[RPBE ΔSCF on r2SCAN+rVV10 geometries] bare W(110) slab, C atom (bonded to H and 2 N, and to W of the surface) of intact adsorbed imidazole, 0.88 nm⁻² coverage (remark: not checked against measurements): core-level C 1s binding-energy shift (relative to C bonded to H and 2 N in gaseous imidazole, after adding the adsorbate-free surface's work function) = -1.85 eV
[r2SCAN+rVV10] Si0.5Ge0.5(100)-(2×1) with H-capped dimers (one H per dimer atom) and adsorbed TiI4, adsorbed as the whole molecule, 0.82 per square nanometre (remark: not checked against measurements; one random arrangement of the alloy): adsorbate binding energy Eb (more negative = stronger binding) = -0.49 eV
[optB88-vdW//rev-vdW-DF2] an adlayer of atomic Cl on Al/Rh-terminated RhAl(110), 1.01 nm² cell (remark: not checked against measurements): average formation energy per adsorbate at a coverage of 8.9 nm⁻², relative to gas-phase Cl2 = -1.85 eV, average formation energy per adsorbate at a coverage of 11.9 nm⁻², relative to gas-phase Cl2 = -1.37 eV
[r2SCAN+rVV10] AlN(0001), with NH2 on three in four of the top Al atoms and NH3 on the rest, reaction AcOH → C2H3O2* + H* (AcOH = acetic acid), 1.00 nm² cell (remark: the polar slab has an unscreened field): r(H–N) for the bond formed, product structure = 1.05 Å
[ωB97X-D3(BJ)] gaseous Ti(OMe)3(SMe)⁺, doublet, cation of: (methanethiolato)trimethoxotitanium: ZPVE = 4.486 eV
[HSE06 ΔSCF on r2SCAN+rVV10 geometries] amorphous SiO2 with 4.1 OH per nm², C atom (in C2H7OSi; bonded to 3 H and Si; one of 2 alike) of the adsorbed product of the step O-SiMe2(NMe2)* + H2O → O-SiMe2(OH)* + HNMe2 (earlier: SiMe2(NMe2)2 binds at O-H and loses NMe2 as HNMe2), coverage 0.69 per nm² (remark: not checked against measurements; one small patch, and a learned potential made the glass; the surface is metastable, as it has a lower form; the product may have lower forms): carbon 1s core-level shift (CLS) vs. the C atom with 3 H and one Si as nearest neighbours in the free SiMe2(NMe2)2 molecule = 0.38 eV
[PBEsol] N diffusing along a symmetric Σ5 (310)[001] tilt boundary in BCC molybdenum (remark: the same calculation in r2SCAN missed its lab check): solute segregation energy from the preferred site in bulk molybdenum (negative for binding) = -1.89 eV
[r2SCAN+rVV10] wurtzite ZnO with Na on 16.7% of the cation sites and Ga on 16.7% of the cation sites, stress-free, one quasi-random Zn32Na8Ga8O48 cell (remark: not checked against measurements): piezoelectric coupling coefficient kt^2 = 9.8 %
[r2SCAN (VASP)] cubic GaSb (gallium(III) antimonide) [F-43m, cubic], Sn substituting for Ga at the (110) antiphase boundary, defect charge of +1 (remark: not checked against measurements): E_seg at the site nearest the fault plane, negative for binding = -0.184 eV
[r2SCAN on HSE06 geometries] alpha-aluminium oxide [R-3c, rhombohedral], iron interstitial (Fe_i), charge +3, spin 1/2, about Ci symmetry, nucleus: O with 1 Fe at 1.88 Å and 4 Al at 1.91 to 2.16 Å, 1.88 Å from the atom with the most spin, mean of 2 alike (remark: in a test radical the isotropic part was over 25% off the all-electron value): ¹⁷O Fermi contact term = -1.27 MHz, anisotropic ¹⁷O hyperfine coupling constant b (A∥ = a + 2b) = -5.36 MHz
[HSE06 ΔSCF] amorphous InGaZn4O7 with an amorphous HfO2 overlayer, O atom (bonded to 1 H at 0.97 Å, 1 Zn at 1.99 Å and 2 Hf at 2.23 to 2.75 Å; bonded to the added H; 0.1 Å into the amorphous InGaZn4O7 from the interface) at an O vacancy with added 2 H (charge +2; 0.1 Å into the amorphous InGaZn4O7 from the interface) in a stack (remark: atoms' shifts narrowly missed their lab check; one small model of the interface; includes a wider rearrangement of the stack): ΔEB(O 1s) relative to the same atom in the defect-free system = 2.30 eV
[r2SCAN on r2SCAN+rVV10 geometries] (-111)-oriented monoclinic HfO2 after surface hydroxylation (2.3 × 10¹⁴ terminal and 2.3 × 10¹⁴ bridging OH groups/cm²), C atom (in C6H17HfN2O; bonded to 3 H and N; one of 2 alike) of the adsorbed product of the step O-Hf(NEtMe)3* + H2O → O-Hf(NEtMe)2(OH)* + HNEtMe (earlier: Hf(NEtMe)4 binds at O-H and loses NEtMe as HNEtMe), 0.76 nm⁻² coverage (remark: the product may have lower forms): Bader charge on C in the ground state = 0.39 e, Bader charge on C in the core-hole state, including the charge of the hole = -0.73 e, extra electrons in the adsorbate's Bader volumes with the core hole relative to the ground state (overestimate of charge transfer) = 0.17, spread of the C 1s initial-state shifts across like atoms (highest minus lowest) = 0.07 eV
[r2SCAN-D4//PBE0-D3(BJ)] gas-phase reaction SnF(OH)3 → Sn(OH)3 + F: bond dissociation enthalpy (BDE) at 298 K = 459.9 kJ/mol
[RPBE//rev-vdW-DF2] the reaction SiClF3* → SiF3* + Cl* on Si-terminated NiSi2(111) (remark: not checked against measurements): ΔE of reaction with adsorbates at infinite separation = -0.63 eV
[r2SCAN] cubic MgO (magnesium monoxide) [Fm-3m, cubic], tensile axis ∥ [110], all other σij = 0 (remark: this method missed its lab check; in r2SCAN an instability sets in before the peak): theoretical tensile strength, taken at the first true-stress peak = 35.1 GPa, σ_ideal/E = 0.104
[ωB97M-V/SMD//B3LYP-D4] first transition state in the aqueous cleavage of the Si-F bond of Si(OSiH3)3-F (a cluster model of fluorinated SiO2) by water (helped by NH3), 3 further explicit waters, etchant at 1 mol/L, associative path; at this point: Si-O forms: Wiberg bond index (WBI) for the Si-F bond to the departing group = 0.56, IAO net charge q(Si) of the central atom = 1.95 e, charge of the departing F atom in the intrinsic atomic orbital basis = -0.61 e, Wiberg index for the partially formed Si-O bond = 0.21
[ωB97M-V//ωB97X-D3(BJ)] gas-phase protolysis WH2Cp2 + N2H4 → WH(NH2NH)Cp2 + H2 (remark: this method missed its lab check on transition metals' reaction enthalpies): ΔHr(T = 298 K) = 43.5 kJ/mol, ΔG_rxn (100 °C, 1 bar) = 57.9 kJ/mol, ΔG_rxn (200 °C, 1 bar) = 61.4 kJ/mol, ΔG_rxn (300 °C, 1 bar) = 64.6 kJ/mol, ΔG_rxn (400 °C, 1 bar) = 67.5 kJ/mol
[r2SCAN] RuAl [Pm-3m], Ti migration by the vacancy mechanism, on Al's site, paired with a vacancy of Al: Q_Bader(Ti), lowest-energy state = 1.49 e, Ti magnetic moment in the lowest-energy configuration = 0.01 Bohr magnetons, relaxation volume in the lowest-energy state = 1.7 Å^3, shortest Ti-Ru distance in the lowest-energy state = 2.59 Å, shortest Ti-Al distance in the lowest-energy state = 2.97 Å
[rev-vdW-DF2//r2SCAN+rVV10] α-AlF3(01-12) + 1 AlF3, reaction Al(SCH3)2* + F* → AlF(SCH3)2(g) at the added Al atom (originally bonded to 5 F), cell area 1.92 nm² (remark: not checked against measurements): desorption energy of the etching product = 3.30 eV
[rev-vdW-DF2] CH3CHCH2* → CH3CHCH* + H* on Ru(10-15): stretched C-H bond length in the TS geometry (bond breaking) = 1.68 Å, absolute value of the transition-state imaginary frequency, frozen slab = 813 cm⁻¹, total net Bader charge of the adsorbed species in the TS geometry = -0.32 e, ZPE correction to Ea,fwd = -0.13 eV
[r2SCAN+rVV10] Si4O5N2 in the amorphous state, one CO molecule (remark: not checked against measurements; a learned potential made the glass; for the intact gas, which may also react with the glass; in some cells a lower site may be missing): median lowest-site insertion energy E_ins (5 cells, free-gas reference, negative = bound) = -0.19 eV, incorporation energy with zero-point correction at the most stable site (from the free gas, negative if exothermic, median over 5 cells) = -0.15 eV
[r2SCAN] non-crystalline In–Ga–Zn oxide with [In]:[Ga]:[Zn] = 1:1:2, O atom (bonded to 2 In and 2 Zn; 3.18 Å from the defect) at interstitial H (charge +1; as a hydroxyl; nearest metals Zn at 2.2 Å, Zn at 2.4 Å, Zn at 2.5 Å, Ga at 2.5 Å and In at 2.7 Å) (remark: such values missed their lab check; a learned potential made the glass): oxygen-17 quadrupolar coupling C_Q = 1.82 MHz, quadrupole asymmetry parameter η = 0.42
[r2SCAN+rVV10] Hf2Si2O5N2 in the amorphous state, reaction Si-N + NH3 → Si-NH2 + H-N of one molecule with one Si-N bond, one typical site, r(Si–N) = 1.69 Å, CN of attacked Si = 2 O + 2 N, CN of leaving N = 3 Si, θ(Si–N–Si) = 120°, 151° from the reacting bond (remark: this method missed its lab check on reaction energies; a learned potential made the glass; other bonds change too; the search is unsure in glasses with a metal; the attacked bond doesn't fully break): ΔE_rxn (vs. free molecule + empty glass, negative = favourable) = 1.38 eV
[HSE06] monoclinic InGaZnO4 (indium gallium zinc oxide) [P2/m, monoclinic], lithium–hydrogen complex (Li_Zn–H_i), Ga and Zn ordered in rows, charge +1, spin 1/2, about C1 symmetry, nucleus: Ga with 5 O at 1.85 to 2.10 Å, 1.98 Å from the atom with the most spin: ⁶⁹Ga quadrupole coupling constant = 23.8 MHz, η = 0.54, ∫(ρ↑ − ρ↓) dV over the atom's Voronoi cell = -0.010 electrons, Ns↑ − Ns↓ in the atom's PAW sphere = -0.004 electrons, p-projected spin magnetization within the atom's PAW sphere = -0.008 electrons, d-orbital spin population in the atom's PAW sphere = -0.001 electrons